First-principles data

When Ar trapped at a vacancy of Ti in TiC (space group Fm-3m) is calculated with RPBE on rescaled r2SCAN geometries (remark: not checked against measurements; the lowest interstitial has a host atom off its site, which may take a high barrier to reach; the lone vacancy reconstructs, with host C displaced off the lattice sites), the log10 of the vacancy-to-host-atom ratio at which half of the argon is trapped at 100 °C is -50.6, the log10 of the vacancy-to-host-atom ratio at which half of the argon is trapped at 400 °C is -27.9 and the log10 of the vacancy-to-host-atom ratio at which half of the argon is trapped at 800 °C is -17.3. We ran r²SCAN on Ar trapped at a vacancy of Ni in Ni2Si (dinickel silicide) (space group Pnma, no. 62) (lowest-energy Ni site) (remark: not checked against measurements; the whole cell distorts with the interstitial, so it may depend much on the cell's size; the small cell strains the interstitial, raising its energy; includes the vacancy's move to another kind of site) and found that its log10 of the vacancy-to-host-atom ratio at which half of the argon is trapped at 100 °C is -41.8, its log10 of the vacancy-to-host-atom ratio at which half of the argon is trapped at 400 °C is -23.2 and its log10 of the vacancy-to-host-atom ratio at which half of the argon is trapped at 800 °C is -14.5. We ran r2SCAN+rVV10 on rescaled r2SCAN geometries on Ar trapped at a vacancy of Al in CoAl (cobalt aluminide) (space group Pm-3m, no. 221) (remark: not checked against measurements; run without spin, though r2SCAN would give the crystal moments; the small cell strains the interstitial, raising its energy) and found that its log10 of the vacancy-to-host-atom ratio at which half of the argon is trapped at 100 °C is -96.5, its log10 of the vacancy-to-host-atom ratio at which half of the argon is trapped at 400 °C is -53.5 and its log10 of the vacancy-to-host-atom ratio at which half of the argon is trapped at 800 °C is -33.6. We ran r2SCAN+rVV10 on rescaled r2SCAN geometries on Ar trapped at a vacancy of N in WN (tungsten mononitride) (space group Pm-3m, no. 221) (remark: not checked against measurements; the lowest interstitial has a host atom off its site, which may take a high barrier to reach; in the undisturbed crystal it would dissolve less, bind to vacancies much more strongly and perhaps move faster; the small cell strains the interstitial, raising its energy) and found that its log10 of the vacancy-to-host-atom ratio at which half of the argon is trapped at 100 °C is -48.2, its log10 of the vacancy-to-host-atom ratio at which half of the argon is trapped at 400 °C is -26.4 and its log10 of the vacancy-to-host-atom ratio at which half of the argon is trapped at 800 °C is -16.3.